DFT results

Formula  Symmetry  Functional  Result
tetragonal BaMg2AgIn  I4mm, No. 107  HSE  elastic constant C33 48.22 GPa; elastic constant C44 20.13 GPa; Poisson's ratio (Hill average) 0.341
BaLaAu2Sn2  P-3m1  GGA-PBEsol  elastic constant C33 57.83 GPa; elastic constant C44 24.04 GPa; Poisson's ratio (Hill average) 0.279; longitudinal speed of sound in a polycrystal 3.229 km/s; transverse speed of sound in a polycrystal 1.787 km/s; elastic Debye temperature 196.0 K
hexagonal Sc6Sn2Si  P-62m, No. 189  GGA-PBEsol  elastic constant C33 96.80 GPa; elastic constant C44 56.33 GPa; Poisson's ratio (Hill average) 0.263; longitudinal speed of sound in a polycrystal 5.570 km/s; transverse speed of sound in a polycrystal 3.159 km/s; elastic Debye temperature 374.6 K
tetragonal PdCoIn4  P4/mmm, No. 123  HSE  elastic constant C33 136.6 GPa; elastic constant C44 36.05 GPa; Poisson's ratio (Hill average) 0.328; longitudinal speed of sound in a polycrystal 4.074 km/s; transverse speed of sound in a polycrystal 2.063 km/s; elastic Debye temperature 251.4 K
hexagonal V4GaGeC2  P-6m2, No. 187  GGA-PBEsol  elastic constant C33 324.4 GPa; elastic constant C44 161.6 GPa; Poisson's ratio (Hill average) 0.235; longitudinal speed of sound in a polycrystal 7.407 km/s; transverse speed of sound in a polycrystal 4.361 km/s; elastic Debye temperature 636.6 K
trigonal Ti3TaIn2  P-3m1, No. 164  GGA-PBEsol  elastic constant C33 237.2 GPa; elastic constant C44 61.06 GPa; Poisson's ratio (Hill average) 0.319; longitudinal speed of sound in a polycrystal 4.840 km/s; transverse speed of sound in a polycrystal 2.493 km/s; elastic Debye temperature 318.4 K
tetragonal CaCuBi  P4/nmm, No. 129  GGA-PBEsol  elastic constant C33 81.76 GPa; elastic constant C44 19.58 GPa; Poisson's ratio (Hill average) 0.293; longitudinal speed of sound in a polycrystal 3.343 km/s; transverse speed of sound in a polycrystal 1.808 km/s; elastic Debye temperature 209.4 K
tetragonal W2Pd  P4/nmm, No. 129  GGA-PBEsol  elastic constant C33 409.4 GPa; elastic constant C44 109.2 GPa; Poisson's ratio (Hill average) 0.361; longitudinal speed of sound in a polycrystal 4.872 km/s; transverse speed of sound in a polycrystal 2.271 km/s; elastic Debye temperature 306.9 K
hexagonal ZrCu2Sn  P63/mmc, No. 194  GGA-PBEsol  elastic constant C33 190.8 GPa; elastic constant C44 66.59 GPa; Poisson's ratio (Hill average) 0.322; longitudinal speed of sound in a polycrystal 4.894 km/s; transverse speed of sound in a polycrystal 2.509 km/s; elastic Debye temperature 328.9 K
tetragonal Nb8CN4  P4/mmm, No. 123  HSE  elastic constant C33 521.4 GPa; elastic constant C44 112.8 GPa; Poisson's ratio (Hill average) 0.286
tetragonal BaRuIrGe2  I-4m2, No. 119  GGA-PBEsol  elastic constant C33 84.46 GPa; elastic constant C44 60.65 GPa; Poisson's ratio (Hill average) 0.217; longitudinal speed of sound in a polycrystal 4.053 km/s; transverse speed of sound in a polycrystal 2.437 km/s; elastic Debye temperature 295.0 K
tetragonal SrCo2Ga2  P4/nmm, No. 129  GGA-PBEsol  elastic constant C33 123.0 GPa; elastic constant C44 40.40 GPa; Poisson's ratio (Hill average) 0.337; longitudinal speed of sound in a polycrystal 4.565 km/s; transverse speed of sound in a polycrystal 2.263 km/s; elastic Debye temperature 294.9 K